1. vitreous SiO<sub>2</sub>, reaction Si-O + H2 → Si-H + H-O of one molecule with one Si-O bond, at one 1.65 Å bond picked for a low transition state, with the attacked Si bonded to 4 O, and the leaving O to 2 Si at an angle of 157° to the bond: r2SCAN on r2SCAN+rVV10 geometries (remark: barely checked against measurements; a learned potential made the glass; probably about 0.2 eV too low, to judge by coupled cluster on molecules) transition-state energy (relative to the free gas and the empty glass) 2.06 eV, activation barrier (from the molecule's lowest state beside the bond) 1.88 eV
2. bare Ru(0001), reaction Ru(PhEt)(Et-chd) → Ru(PhEt)* + Et-chd* (Ru(PhEt)(Et-chd) = (1-ethyl-1,4-cyclohexadiene)(ethylbenzene)ruthenium) at a full inhibitor layer of acetylacetone (enol) (bound by Hacac → C5H7O2* + ½ H2; 2.5 per nm²), 1.57 nm² cell: r2SCAN+rVV10 (remark: not checked against measurements; from a constrained structure, not a true saddle; the inhibitors move aside, over an unknown barrier) transition-state energy (relative to the separated reactants) 3.11 eV, activation barrier (from the adsorbed state) 4.15 eV, shift of the transition-state energy by the inhibitor (inhibited less uninhibited surface, each at its best site) 5.22 eV
3. amorphous Si3N4 with 4.3 NH2 and 4.3 NH per nm², reaction N-[C3H7Cl2Si]* + MoCl5 → N-MoCl4* + [C3H7Cl2Si]Cl at a full inhibitor layer of trichloro(propyl)silane (bound by Si(nPr)Cl3 + H* → SiC3H7Cl2* + HCl; 2.6 per nm²), 1.16 nm² cell: HSE06-D3(BJ)//r2SCAN+rVV10 (remark: not checked against measurements; from a constrained structure, not a true saddle; its edge-sharing tetrahedra may be unusually reactive; one patch of a glass that a learned potential made; the slab has a lower form) transition-state energy (relative to the separated reactants) 2.85 eV